Calculated properties

Crystal; System; Theory; Remark; Harmonic free energy of adsorption at 10 Pa (200 °C) [eV]; Harmonic free energy of adsorption at 10 Pa (300 °C) [eV]; Harmonic free energy of adsorption at 10 Pa (400 °C) [eV]
SiBr3CH3–MoSi2(110) adsorption system (tetragonal substrate, molybdenum/silicon surface termination); -; rev-vdW-DF2; this method missed its lab check on binding energies; -0.96; -0.70; -0.44
Al(CH3CH(CH3)O)(C2H5)2* on Al-terminated γ-TiAl(110); -; optB88-vdW//rev-vdW-DF2; "the same calculation in rev-vdW-DF2 missed its lab check on binding energies; some starts fell apart, so it may be short-lived"; -0.53; -0.21; 0.11
Al(CH3)2Br adsorbed on Al-terminated Al3Ti(110); -; rev-vdW-DF2; "this method missed its lab check on binding energies; an adsorbate has partly split; some starts fell apart, so it may be short-lived"; 0.16; 0.43; 0.69
CH3C(O)NCH2(ads) on Ru(0001); -; rev-vdW-DF2; this method missed its lab check on binding energies; -1.44; -1.14; -0.84
adsorbed AlH2(N(CH3)2) on IrAl(110) with Al/Ir termination; -; optB88-vdW//rev-vdW-DF2; "the same calculation in rev-vdW-DF2 missed its lab check on binding energies; a bond is so stretched that an adsorbate may be little more than its pieces"; -2.20; -1.95; -1.70
CH2CHCHCH2(ads) on Rh(111); -; optB88-vdW//rev-vdW-DF2; the same calculation in rev-vdW-DF2 missed its lab check on binding energies; -0.86; -0.58; -0.31
CpH adsorbed on Si-terminated IrSi(011) (axes b < a < c); -; optB88-vdW//rev-vdW-DF2; the same calculation in rev-vdW-DF2 missed its lab check on binding energies; -0.29; 0.00; 0.29
Sc(Me-amd)Cp2 adsorbed on Al/Sc-terminated Al3Sc(111); Me-amd: N,N'-dimethylacetamidinate; r2SCAN+rVV10//rev-vdW-DF2; the same calculation in rev-vdW-DF2 missed its lab check on binding energies; 0.24; 0.55; 0.86
CH3 adsorbed on Al/Rh-terminated RhAl(110); -; r2SCAN+rVV10//rev-vdW-DF2; the same calculation in rev-vdW-DF2 missed its lab check on binding energies; -0.68; -0.44; -0.20
CH3CH2OH(ads) on W(110); -; r2SCAN+rVV10//rev-vdW-DF2; the same calculation in rev-vdW-DF2 missed its lab check on binding energies; 0.07; 0.31; 0.55
SiHF3 adsorbed on Mo(110); -; optB88-vdW//rev-vdW-DF2; "the same calculation in rev-vdW-DF2 missed its lab check on binding energies; some starts fell apart, so it may be short-lived"; 0.81; 1.02; 1.23
adsorbed SiBr3N(CH3)2 on the Si termination of C49-TiSi2(021) (indexed with a < c < b); -; r2SCAN+rVV10//rev-vdW-DF2; the same calculation in rev-vdW-DF2 missed its lab check on binding energies; 0.69; 0.97; 1.26
Ir(CH2CHCH2)(CO)3(ads) on Ir(211); -; rev-vdW-DF2; "this method missed its lab check on binding energies; some starts fell apart, so it may be short-lived"; -2.44; -2.11; -1.79
SiH3N(CH3)2 surface species on an WSi2(112) slab (tetragonal, Si-terminated); -; r2SCAN+rVV10//rev-vdW-DF2; the same calculation in rev-vdW-DF2 missed its lab check on binding energies; -0.02; 0.26; 0.53
CH3Cl adsorbed on the Si-terminated CoSi2(111) surface; -; rev-vdW-DF2; this method missed its lab check on binding energies; 0.72; 0.91; 1.10
cyclo[C(CH2CH3)(SiH3)CHCHCHCH] adsorbed on Ni/Si-terminated NiSi(010) (axes b < a < c); -; RPBE//rev-vdW-DF2; the same calculation in rev-vdW-DF2 missed its lab check on binding energies; 0.65; 0.98; 1.31
Si3H8 adsorbed on Ni-terminated δ-Ni2Si(100) (axes b < a < c); -; rev-vdW-DF2; "this method missed its lab check on binding energies; an adsorbate has partly split"; -2.08; -1.77; -1.47
CF2CCHC(CF2)OH adsorbed on Al-terminated θ-CuAl2(001); -; rev-vdW-DF2; "this method missed its lab check on binding energies; some starts fell apart, so it may be short-lived"; -1.73; -1.40; -1.07
EtCpH on Co(0001); EtCpH: 1-ethylcyclopentadiene; rev-vdW-DF2; this method missed its lab check on binding energies; -0.39; -0.10; 0.19
SiF2I2 on CsCl-type RuSi(110) terminated by both Ru and Si; -; optB88-vdW//rev-vdW-DF2; "the same calculation in rev-vdW-DF2 missed its lab check on binding energies; an adsorbed state has a lower form, perhaps behind a barrier"; 0.45; 0.71; 0.97
CH2CCHCCH adsorbed on the Al/Co termination of CoAl(110); -; rev-vdW-DF2; this method missed its lab check on binding energies; -2.89; -2.58; -2.26
AlClF2 adsorbed on the Al/Ni termination of NiAl(110); -; rev-vdW-DF2; this method missed its lab check on binding energies; -0.58; -0.31; -0.05
SiO adsorbed on the Si-terminated NbSi2(10-12) surface; -; RPBE//rev-vdW-DF2; the same calculation in rev-vdW-DF2 missed its lab check on binding energies; -0.88; -0.63; -0.39
MoO2Cl adsorbed on the Si-terminated Mo3Si(110) surface; -; RPBE//rev-vdW-DF2; the same calculation in rev-vdW-DF2 missed its lab check on binding energies; -1.44; -1.14; -0.84